1. reaction HfCl₂(OH)₂(g) + e⁻ → HfCl₂(OH)(g) + OH⁻(g): r²SCAN-D4//ωB97X-D3(BJ) (remark: not checked against measurements) thermodynamic threshold (T = 0 K) 4.01 eV
2. amorphous Al2O3 with 7.2 OH per nm², reaction [C5H7O2]* + MoO2Cl2 → Cl* + [C5H7O2]MoO2Cl* at a full inhibitor layer of acetylacetone (enol) (bound by Hacac + OH* → C5H7O2* + H2O; 3.6 per nm²), less one molecule per cell,, 1.11 nm² cell, gas at 10 Pa: transition-state theory on rev-vdW-DF2//r²SCAN+rVV10 (remark: not checked against measurements; a surface atom is drawn up, over an unknown barrier; from a constrained structure, not a true saddle; one patch of a glass that a learned potential made; the product can fall back, so it assumes a further step that takes 1 s; the slab has a lower form; the top may be a constrained point on the way into the layer; with estimated vibrations) log10 of the net rate per site in s⁻¹ at 250 °C, ignoring competing reactions -13.5, log10 of the net rate per site in s⁻¹ at 400 °C, ignoring competing reactions -13.5, log10 of the net rate per site in s⁻¹ at 550 °C, ignoring competing reactions -13.4
3. zinc-blende BP in F-43m, #216, Hᵢ, charge state -1, free-carrier scattering neglected: HSE06 (partly with r²SCAN force constants) + T-matrix and Boltzmann transport (remark: the same calculation in r2SCAN missed its lab check on dopants that give free carriers; from a small supercell, whose images affect the defect strongly) lattice thermal conductivity κL (300 K, 1e17 defects/cm³) 535 W/m-K, lattice thermal conductivity (LTC) with 1 × 10^18 defects/cm^3 at T = 300 K 525 W/m-K, phononic thermal conductivity at 300 K with 1 × 10¹⁹ defects per cubic centimetre 468 W/m-K, phonon thermal conductivity at 300 K and a defect density of 1 × 10²⁰ cm⁻³ 324 W/m-K, lattice thermal conductivity (LTC) with 1 × 10^21 defects/cm^3 at T = 300 K 175 W/m-K
4. alpha-quartz SiO₂ in P3₂21, #154, Y_Si, charge 0, spin 1/2, about C1 symmetry, nucleus: Y with 6 O at 2.02 to 2.88 Å, part of the defect, 2.59 Å from the atom with the most spin: PBEsol on HSE06 geometries Voronoi spin population of the atom -0.005 electrons